Formula  Method  Remark  Result
the reaction cyclo[C(CHC)CHCHCHCHCH]* + O* → cyclo[C(CHC)CHCCHCHCH]* + OH* on Ru(0001)  harmonic transition-state theory on rev-vdW-DF2  this method missed its lab check on barriers  common logarithm of the rate constant of the forward reaction in s⁻¹ per site, at 200 °C and unit coverages -4.4; common logarithm of the rate constant of the forward reaction in s⁻¹ per site, at 300 °C and unit coverages -1.3; common logarithm of the rate constant of the forward reaction in s⁻¹ per site, at 400 °C and unit coverages 0.8; base-10 logarithm of the per-site reverse rate constant in s⁻¹ at 300 °C and unit coverages 6.9
MoO2I2(ads) → MoOI2(ads) + O(ads) on the Mo(111) surface  harmonic transition-state theory on r²SCAN+rVV10//rev-vdW-DF2  the same calculation in rev-vdW-DF2 missed its lab check on barriers; a bond is so stretched that an adsorbate may be little more than its pieces; it probably has a faster way to split  log10(k1/s⁻¹), forward step, T = 200 °C 5.6; log10(k1/s⁻¹), forward step, T = 300 °C 6.9; log10(k1/s⁻¹), forward step, T = 400 °C 7.9